Calculated properties

crystal	case	functional	remark	result
aqueous cleavage of the Si-F bond of Si(OSiH3)(OH)2-F (a cluster model of fluorinated SiO2) by OH⁻	3 additional explicit water molecules, 1 M etchant, associative mechanism	ωB97M-V/C-PCM//B3LYP-D4	this method missed its lab check; the change with temperature is unreliable	decadic logarithm of the Eyring–Polanyi rate per bond in s⁻¹ at 80 °C with etchant at 1 mol dm⁻³ 6.1
aqueous cleavage of the Si-O bond of Si(OSi(OH)3)2F-OSi(OH)3 (a cluster model of SiO2) by H3PO4	3 additional explicit water molecules, 1 M etchant, associative mechanism	r²SCAN-D4/SMD//B3LYP-D4	this method missed its lab check; the change with temperature is unreliable	decadic logarithm of the Eyring–Polanyi rate per bond in s⁻¹ at 80 °C with etchant at 1 mol dm⁻³ 2.3; decadic logarithm of the Eyring–Polanyi rate per bond in s⁻¹ at 160 °C with etchant at 1 mol dm⁻³ 2.0